Crystal & Case & Method & Remark & Ga 2p3/2 BE (vs. E$_{vac}$ of the adsorbate-free surface, one-point calibration to experiment) [eV] \\
\hline
OH-terminated amorphous InGaZnO$_{4}$ (6.9 OH nm⁻²) & surface Ga atom (bonded to 4 O, and to N of the adsorbate; 2.3 Å below the adsorbate-free surface's top heavy atom) beside intact adsorbed HNMe2, areal coverage of 0.86 per square nanometer & PBEsol ΔSCF on r2SCAN+rVV10 geometries & its lab check passed, but had no case like this; one small patch, and a learned potential made the glass; the surface is metastable, as it has a lower form; its calibration, in a metal, may not carry over & 1121.94 \\